First-principles data

crystal & case & method & remark & result \\
\hline
Zn and Si co-doped wurtzite GaN (25% and 25% of cation sites, respectively) & stress-free, one quasi-random Ga24Zn12Si12N48 cell & r2SCAN+rVV10 & - & volume per cation site 21.68 Å3; ratio of lattice constants c/a 1.628; mean dimensionless internal parameter, u 0.3758 \\
HfBr4 adsorbed on amorphous HfO2 with 6.7 OH per nm² & coverage 0.84 per nm², intact & r2SCAN+rVV10 & one small patch, and a learned potential made the glass & deformation energy of the surface 1.54 eV; adsorbate deformation energy 1.54 eV; ΔE_int of the deformed adsorbate and slab -5.95 eV; non-local van der Waals contribution to the adsorption energy -0.59 eV; zero-point vibrational energy difference upon adsorption 0.02 eV; maximum adsorbate vibrational wavenumber (harmonic approximation) 236 cm^-1 \\